Computed values

Crystal & Space group & Functional & Electron effective mass [m_e] \\
\hline
Zn$_{2}$TiSnO$_{6}$ & No. 146 & DFT (PBEsol) & 1.30 \\